Simulation summary

In$_{2}$SrSi$_{2}$ in No. 139; GGA-PBEsol; density of states within about 0.2 eV of the Fermi energy: 0.431 states/eV per atom